crystal	symmetry	case	measured	theory	remark	result
trigonal AlGeP	P3m1	-	-	DFT (r2SCAN)	-	unit-cell parameter a 3.917 Å; unit-cell parameter c 9.632 Å; crystallographic density Dx 3.389 g/cm3; mean nearest-neighbour (NN) spacing 2.377 Å; minimum distance between any two atoms 2.361 Å
ZnSnO3	Pnc2	neutral O vacancy (site 2 of 4), 40-atom cell	ZnSnO3 (phase not stated): band gap 3.5 eV (1e+20 carriers per cm³)	hybrid DFT (HSE06)	-	theoretical largest eigenvalue gap in the neighborhood of the Fermi level 2.478 eV; theoretical E_LUMO − E_HOMO 2.478 eV
Sc3Sb2Te	-	(010)-oriented film, ≈12-Å-thick layer, film plane {110} in the underlying cubic frame	-	hybrid DFT (HSE06)	-	theoretical VBM–CBM gap 0.0 eV
monoclinic Sr2AlGeAs	P21/m	-	-	DFT (r2SCAN)	-	harmonic average of the effective mass of holes over crystal directions 0.209 m_e
cubic Rh2CuGe	Fm-3m	ruthenium on the rhodium site (RuRh), sublattice concentration 1/16	-	DFT (PBEsol)	doubtful	density of states N(E) averaged over approximately EF ± 0.4 eV 0.512 states/eV per atom
tetragonal Ti2Pt2Pd	P4/mbm	(100) slab, 14.6 Å slab	-	DFT (r2SCAN)	-	surface formation energy 2.0 J/m²
cubic TiOsRuSi	F-43m	gallium on the silicon site (GaSi), sublattice concentration 1/8	-	DFT-LDA	-	theoretical E_LUMO − E_HOMO 0.000 eV
V2O3	C2/m	(100) surface, 5.0 Å film	V2O3 (R-3c): work function 4.9 eV (photoemission spectroscopy)	DFT (r2SCAN)	-	WF 4.4 eV